Computed values

C6H4S4 in P-1, at 0.5 GPa; PBEsol+D3(BJ); hole eff. mass (directional harmonic avg.) 2.318 m_0
Ta₃ZrC₄ in C2/m, monoclinic; PET-OMAD-S (machine-learned potential) (remark: without LO-TO splitting); top zone-centre optical mode 688 cm-1
CuNiLa₂ in Amm2, orthorhombic; PBEsol; density of electronic states g(E) within roughly 0.2 eV on either side of the Fermi level 1.000 states/eV per atom; mean magnitude of the group velocity on the Fermi surface 2.956 10⁵ m/s
Ru3CuGa4 in R-3m; r²SCAN; V/N 13 Å³ per atom
HfFr₂F₆ in P3̄m1, trigonal; SG4; E_f -3.4 eV atom⁻¹
Mo₃Si₅Ge in C2, monoclinic; r²SCAN+SOC; E_f -0.4 eV atom⁻¹
TaHfSeTe₃ in Pm, monoclinic, biaxial ε_∥ = -2%, (001) plane; r²SCAN+rVV10; d_max from Se to its first coordination shell 2.626 Å; relative change in the (001) interplanar spacing 1.170 %
CuLiRbAs in P2₁/m, monoclinic, biaxial ε_∥ = +2%, (001) plane; TASK; m_e* 0.35 m_0